Calculated properties

## Sc-Mn-Sn compound ScMnSn in P-62m, No. 189
r²SCAN results
partial DOS of Sc 3d states at E_F per eV and Sc atom: 0.98
partial DOS of Mn 3d states at E_F per eV and Mn atom: 0.66
partial DOS of Sn 5s states at E_F per eV and Sn atom: 0.008
partial DOS of Sn 5p states at E_F per eV and Sn atom: 0.10

## Cs2Ga6Ge3Te14 in P-3m1, No. 164
HSE06 results
computed E_gap: 0.99 eV

## RbCuTeBr6 in C2, No. 5
r²SCAN+rVV10 results
m* of holes at 3° from the a-axis: 7.8 mₑ
effective mass of holes in the b direction: 12 mₑ

## CaPd3Ga2 in P6/mmm
r²SCAN results
partial DOS of Ca 3d states at E_F per eV and Ca atom: 0.11
partial DOS of Pd 4d states at E_F per eV and Pd atom: 0.11
partial DOS of Ga 4s states at E_F per eV and Ga atom: 0.030
partial DOS of Ga 4p states at E_F per eV and Ga atom: 0.29

## TaV2B in Cmcm
r²SCAN results
mean Ta Bader volume: 16.1 Å3
mean V Bader volume: 10.9 Å3
mean B Bader volume: 11.8 Å3

## Ca3Ag4Ge4 in Immm
r²SCAN results
intraband plasma frequency: 3.74 eV
root-mean-square Fermi velocity: 5.04 ×10⁵ m/s
electrical resistivity times electron MFP: 19.1 ×10⁻¹⁶ Ω m²
ω_p,min: 3.26 eV
largest principal plasma frequency: 4.35 eV
best-axis ρλ: 14.7 ×10⁻¹⁶ Ω m²

## LiTlSnSe2 (lithium thallium tin selenide) in C2/m, No. 12
r²SCAN+rVV10 results
shortest Li–Se bond length: 2.51 Å
shortest Sn–Se bond length: 2.69 Å
shortest Tl–Se bond length: 3.12 Å

## CuTe in P-3m1
r²SCAN+rVV10 results
V_zz(Cu): 0.63 ×10²¹ V/m²
copper electric field gradient (EFG) asymmetry parameter: 0.00
absolute value of the nuclear quadrupole coupling constant of copper: 3.37 MHz
highest Cu NQR frequency: 1.68 MHz
V_zz(Te): -19.5 ×10²¹ V/m²
tellurium electric field gradient (EFG) asymmetry parameter: 0.00

## Hf-Ti-Zn compound HfTiZn3 in Cmcm, No. 63
r²SCAN results
intraband plasma frequency: 3.46 eV
root-mean-square Fermi velocity: 3.43 ×10⁵ m/s
electrical resistivity times electron MFP: 15.1 ×10⁻¹⁶ Ω m²
ω_p,min: 2.15 eV
largest principal plasma frequency: 4.44 eV
best-axis ρλ: 9.75 ×10⁻¹⁶ Ω m²

## CoPaON in P4/mmm
r²SCAN results
net magnetization: 0.00 Bohr magnetons per atom

## VC10N2H8F3 in I222, No. 23
r²SCAN+rVV10 results
n(N 2p) per atom summed over filled states: 3.1
occupied N 2p band centre relative to the VBM: -5.52 eV
n(H 1s) per atom summed over filled states: 0.6
occupied H 1s band centre relative to the VBM: -7.08 eV
n(V 3d) per atom summed over filled states: 3.0
occupied V 3d band centre relative to the VBM: -2.49 eV

## Y3CoGe2 (yttrium cobalt germanide) in Pnma, No. 62
r²SCAN results
DOS(E_F): 0.45 per eV per atom

## Sr2Te3O8 in C2/c, No. 15
r²SCAN results
m_h* at 14° from [10−1]: 8.5 mₑ
effective mass of holes in the b direction: 17 mₑ

## RbKAgCl3 in P21/m
HSE06 results
computed E_gap: 4.11 eV

## (H3O)Ag(HSO4)2 in P21/c, No. 14
r²SCAN+rVV10 results
energy separation between the two highest valence bands: 0.00 eV

## Ba2Sr3Ag4 in P21/c
r²SCAN results
partial DOS of Ba 5d states at E_F per eV and Ba atom: 0.89
partial DOS of Sr 4d states at E_F per eV and Sr atom: 0.61
partial DOS of Ag 4d states at E_F per eV and Ag atom: 0.024

## Ba4LaTa3O12 (barium lanthanum tantalum oxide) in Im-3m, No. 229
r²SCAN results
tantalum electric field gradient (EFG) asymmetry parameter: 0.00
absolute value of the nuclear quadrupole coupling constant of tantalum: 4316 MHz
highest Ta NQR frequency: 925 MHz

## Sr2Pt4GaGe3 (strontium platinum gallium germanide) in P-4m2, No. 115
r²SCAN results
shortest Pt–Ge bond length: 2.52 Å
shortest Pt–Ga bond length: 2.55 Å
shortest Sr–Ga bond length: 3.34 Å

## Ca2MgRhO6 (calcium magnesium rhodium oxide) in C2/m, No. 12
r²SCAN results
mean Ca Bader volume: 11.7 Å3
mean Mg Bader volume: 4.4 Å3
mean Rh Bader volume: 9.3 Å3
mean O Bader volume: 12.8 Å3

## La-Ni-Zn compound LaNiZn11 in C2/m, No. 12
r²SCAN results
real part ε_1 of the complex permittivity for 633 nm light: -5.3
absorptive part ε_2 of the complex permittivity for 633 nm light: 30

## Sc4RuSb (scandium ruthenium antimonide) in P21/m, No. 11
r²SCAN results
maximum spin moment within an atomic sphere: 0.29 μB

## NaAgS2O3·H2O in Pc, No. 7
r²SCAN results
E above hull: 47 meV atom⁻¹
cohesive energy (E_coh): 3.76 eV/atom
theoretical density: 3.19 g/cm3

## BiP3O9 (bismuth metaphosphate) in P21/c, No. 14
r²SCAN results
m_e* (DOS): 4.4 mₑ
CB effective density of states at 300 K: 2.3e+20 cm^-3
energy offset of the second conduction band from the first: 0.00 eV
m_h*: 2.3 mₑ
m_h* (DOS): 2.8 mₑ
VB effective density of states at 300 K: 1.2e+20 cm^-3

## ZrGeF6 in Cmme, No. 67
r²SCAN+rVV10 shifted to the HSE06 gap results
direct absorption edge (α = 1 μm⁻¹): 6.15 eV
computed offset of the absorption onset above the band gap: 0.22 eV
direct absorption edge (α = 10 μm⁻¹): 6.85 eV
α_dir(589 nm): 0.00 per μm
theoretical maximum power conversion efficiency of a 0.5 μm thick solar cell from direct absorption: 0.0 %

## Nb-Ru-Ga compound Nb2Ru3Ga in P4/mmm, No. 123
r²SCAN results
shortest Ru–Ga bond length: 2.66 Å
shortest Nb–Ru bond length: 2.69 Å

## CeRhSi (cerium rhodium silicide) in Pnma, No. 62
r²SCAN results
net magnetization: 0.00 Bohr magnetons per atom

## Zn-Ga-Al compound ZnGa2Al9 in P4/mmm, No. 123
r²SCAN results
imaginary dielectric function ε_2 (interband only) at 3 eV: 6.8
imaginary dielectric function ε_2 (interband only) at 5 eV: 1.2

## Cs2Ag2TiTe4 in C222
r²SCAN + spin-orbit coupling results
spin splitting ΔE_VB: 15 meV
k-linear spin-splitting coefficient of the valence band: 0.19 eV Å
conduction-band spin splitting: 0.00 meV
spin-splitting strength α in the conduction band: 0.10 eV Å

## BiPCl in C2/m, No. 12
r²SCAN shifted to the HSE06 gap + spin-orbit coupling results
long-wavelength refractive index: 3.28
ε_∞: 10.8
refractive index n (λ = 589 nm): 4.05
zero-frequency electronic birefringence Δn(0): 0.592
589 nm birefringence: 1.093
direct absorption edge (α = 1 μm⁻¹): 1.15 eV

## Ta-Pd-Pt compound TaPd2Pt in I4/mmm, No. 139
r²SCAN results
reflectivity (450 nm): 57 %
reflectivity (550 nm): 53 %
reflectivity (633 nm): 52 %
reflectivity (650 nm): 51 %

## Y-Ga compound Y3Ga2 in I4/mcm, No. 140
r²SCAN results
mean Y Bader volume: 18.6 Å3
mean Ga Bader volume: 35.2 Å3

## ZnMn3O6 (zinc manganese oxide) in P21/c, No. 14
r²SCAN+U shifted to the HSE06 gap results
computed offset of the absorption onset above the band gap: 0.05 eV
direct absorption edge (α = 10 μm⁻¹): 3.40 eV
α_dir(589 nm): 0.00 per μm
theoretical maximum power conversion efficiency of a 0.5 μm thick solar cell from direct absorption: 11.1 %